Calculated properties

Crystal; Space group; System; Functional; Result
In4Ga4P3As5; Pm; Bi substituting for As (site 3 of 5), 1 in 10; HISS+SOC; "calculated widest gap near the Fermi level 0.999 eV; calculated gap between filled and empty levels 0.999 eV"
NaSr2InBr6; R3; -; HSE06; "calculated widest gap near the Fermi level 4.205 eV; calculated gap between filled and empty levels 4.205 eV"
ordered Cs2Zn0.5Cd0.5SbH; Pm; -; PBEsol; "transverse speed of sound in a polycrystal 1.247 km/s; elastic Debye temperature 125.9 K"
Al2 Fe1 Mn1; P4/mmm; -; r²SCAN-L; "density of states within about 0.4 eV of the Fermi level 0.795 states/eV per atom; spin polarisation near the Fermi level -46.21 %; largest spin moment on one atom 2.438 μB"
Ti2IrRh9; P4/mmm; neutral Ti vacancy, 48-atom cell; PBEsol; density of states within about 0.4 eV of the Fermi level 0.958 states/eV per atom
ordered In0.4Al0.6P; C2; Cd_In defect, 1 out of 6; HSE06; "calculated widest gap near the Fermi level 2.293 eV; calculated gap between filled and empty levels 0.000 eV"
ordered Hg0.75Zn0.25S0.5Se0.5; Pmm2; -; HSE06; "calculated widest gap near the Fermi level 0.533 eV; calculated gap between filled and empty levels 0.533 eV"
F12 Ni1 Ta2; P-1; -; HSE06; largest spin moment on one atom 1.811 μB